Computed values

W in place of one Si atom 0.3 Å below the Si-terminated C49-TiSi2(021) surface, axes a < c < b by RPBE on rescaled rev-vdW-DF2 geometries (remark: the same calculation in rev-vdW-DF2 missed its lab check on pure metals; the real surface would probably be partly covered by its own adatoms) => energy to replace one silicon atom with tungsten using the elemental solids as reservoirs 2.48 eV, solute segregation energy (zero at the corresponding site 5.1 Å deep, negative where this site is more stable) 0.00 eV
Mo substituting for one Si atom at a depth of 1.9 Å in Si-terminated NbSi₂(10-12) by rev-vdW-DF2 (remark: this method missed its lab check on pure metals) => energy to replace one silicon atom with molybdenum using the elemental solids as reservoirs 1.80 eV, solute segregation energy (zero at the corresponding site 4.1 Å deep, negative where this site is more stable) -0.42 eV
one Ge atom filling a single Ir vacancy 4.4 Å beneath the Al/Ir-terminated (110) facet of IrAl by rev-vdW-DF2 (remark: this method missed its lab check on pure metals) => energy to replace one iridium atom with germanium using the elemental solids as reservoirs 3.26 eV
Pd in place of one Mo atom 1.1 Å below the Si-terminated tetragonal MoSi2(112) surface by r2SCAN+rVV10 on rescaled rev-vdW-DF2 geometries (remark: the same calculation in rev-vdW-DF2 missed its lab check on pure metals; metastable, as a structure with a displaced host atom lies lower) => energy to replace one molybdenum atom with palladium using the elemental solids as reservoirs 1.04 eV, solute segregation energy (zero at the corresponding site 5.0 Å deep, negative where this site is more stable) -0.95 eV